formula; symmetry; system; functional; surface energy [J m-2]
Cu5Al3; Cmmm; (110) surface; r2SCAN; 1.55
Hf5 N5 O2; C2/m, #12; (20-3) face; r2SCAN; 1.71
Ag1 F4 O1 V1; P21/c, #14; (111) face; r2SCAN; 0.21
Al2 Ge1 N4 Zn1; Pmn21, #31; (100) face; r2SCAN; 2.21
Cd4 S1 Se2 Te1; I-42m, #121; (110) face; r2SCAN+rVV10; 0.47
Al2 Fe3 Th1; Cmmm, #65; (201) face; r2SCAN; 1.71
Ho2Pd2In; P4/mbm; (201) surface; r2SCAN; 1.16
nickel(II) selenate; Cmcm, #63; (011) face; r2SCAN+U+rVV10; 0.82